Computed values

1. CuAu-ordered CuInS2: r2SCAN shifted to the HSE06 gap static refractive index n(0) 2.72, high-frequency relative permittivity 7.42, real part of the complex refractive index at 589 nm 2.79, long-wavelength birefringence 0.130, 589 nm birefringence 0.138, threshold energy for direct absorption of 1 per micrometer 1.14 eV [measured: CuInS2 (I-42d): electronic permittivity 6.3 (298 K, from refractive index squared), size of the birefringence 0.0082 (ne < no); CuInS2 (chalcopyrite, I-42d): refractive index 2.6]